formula, symmetry, system, theory, average nearest-neighbor distance [Å], film thickness measured between the outermost atomic centers [Å], closest atom–atom distance [Å]
Ge5SSe3Te, R3m, "(11-20)-oriented surface, 7.9 Å thin film", HSE06, 2.539, 6.381, 2.328